First-principles data

Q: What does r2SCAN on HSE06 geometries give for P at the Al position in 2H-AlN (charge +1, spin 1/2, about Cs symmetry) (remark: this charge is never the stable one)?
A: The combined contribution of all aluminum atoms to the net spin magnetisation is 0.21 electrons, the combined contribution of all nitrogen atoms to the net spin magnetisation is 0.42 electrons and the combined contribution of all phosphorus atoms to the net spin magnetisation is 0.37 electrons.

Task: estimate the PBEsol on HSE06 geometries result for N at the O position in α-Al$_{2}$O$_{3}$ (R$\bar{3}$c) (charge +2, spin 1/2, about C1 symmetry).
Answer: combined contribution of all aluminum atoms to the net spin magnetisation 0.03 electrons, combined contribution of all nitrogen atoms to the net spin magnetisation 0.63 electrons and combined contribution of all oxygen atoms to the net spin magnetisation 0.34 electrons